In_i point defect near the interface of a-HfO₂ on a-InGaZn₄O₇, 0.4 Å into the amorphous HfO2 from interface 1, bonded to 4 O at charge +3, bonded to 3 O at charge +1 by hybrid DFT (HSE06) (remark: one site in one model; one charge is only metastable; includes a wider rearrangement of the stack; the defect moves or rebonds away from this site; not converged with the cell's size; its depth differs with its charge; this method missed its lab check; includes rebonding) -> energy of the vertical +2 → +3 charge transition level measured from the valence band edge of amorphous InGaZn₄O₇ 1.58 eV, E_rel (q: +2 → +3, after the vertical transition) 2.35 eV, ΔQ (+3/+2) 71.9 amu^½ Å